crystal & symmetry & method & result \\
\hline
Rb2KZrOF5 & I4mm & r2SCAN & electric field gradient V$_{zz}$ at O -5.20 ×10²¹ V/m²; O-site field-gradient asymmetry parameter 0.00; absolute value of the nuclear quadrupole coupling constant of oxygen 3.22 MHz; highest NQR transition frequency for O 0.966 MHz \\
orthorhombic Fe$_{10}$TiY & Pmmm, #47 & r2SCAN & electric field gradient V$_{zz}$ at Y 6.72 ×10²¹ V/m²; Y-site field-gradient asymmetry parameter 0.08; electric field gradient V$_{zz}$ at Ti 5.37 ×10²¹ V/m²; Ti-site field-gradient asymmetry parameter 0.21; absolute value of the nuclear quadrupole coupling constant of titanium 32.0 MHz; highest NQR transition frequency for Ti 6.84 MHz \\
rhombohedral AgIn$_{2}$O$_{6}$Sb & R3, #146 & r2SCAN & electric field gradient V$_{zz}$ at Ag 13.2 ×10²¹ V/m²; Ag-site field-gradient asymmetry parameter 0.00; electric field gradient V$_{zz}$ at Sb 1.65 ×10²¹ V/m²; Sb-site field-gradient asymmetry parameter 0.00; absolute value of the nuclear quadrupole coupling constant of antimony 21.6 MHz; highest NQR transition frequency for Sb 6.48 MHz \\
monoclinic AlLa$_{3}$Zn$_{3}$ & C2/m, #12 & r2SCAN & electric field gradient V$_{zz}$ at Al -0.50 ×10²¹ V/m²; Al-site field-gradient asymmetry parameter 0.90; absolute value of the nuclear quadrupole coupling constant of aluminum 1.76 MHz; highest NQR transition frequency for Al 0.473 MHz \\
tetragonal HgLiO$_{4}$P & P-42$_{1}$m, #113 & r2SCAN & electric field gradient V$_{zz}$ at Li 0.049 ×10²¹ V/m²; Li-site field-gradient asymmetry parameter 0.00; absolute value of the nuclear quadrupole coupling constant of lithium 0.048 MHz; highest NQR transition frequency for Li 0.024 MHz; electric field gradient V$_{zz}$ at P 1.69 ×10²¹ V/m²; P-site field-gradient asymmetry parameter 0.92 \\
orthorhombic AcBrI$_{2}$ & Cmcm, #63 & r²SCAN+rVV10 & electric field gradient V$_{zz}$ at Br -11.7 ×10²¹ V/m²; Br-site field-gradient asymmetry parameter 0.07; absolute value of the nuclear quadrupole coupling constant of bromine 87.3 MHz; highest NQR transition frequency for Br 43.7 MHz \\
BaGdAgSe2S & Cmcm & r²SCAN+rVV10 & electric field gradient V$_{zz}$ at Gd 4.62 ×10²¹ V/m²; Gd-site field-gradient asymmetry parameter 0.42; absolute value of the nuclear quadrupole coupling constant of gadolinium 142 MHz; highest NQR transition frequency for Gd 73.0 MHz; electric field gradient V$_{zz}$ at Se 10.3 ×10²¹ V/m²; Se-site field-gradient asymmetry parameter 0.09 \\
Sc2TiO5 & Cmcm & r2SCAN & electric field gradient V$_{zz}$ at Sc 2.85 ×10²¹ V/m²; Sc-site field-gradient asymmetry parameter 0.54; absolute value of the nuclear quadrupole coupling constant of scandium 15.2 MHz; highest NQR transition frequency for Sc 3.15 MHz; electric field gradient V$_{zz}$ at Ti 4.24 ×10²¹ V/m²; Ti-site field-gradient asymmetry parameter 0.55 \\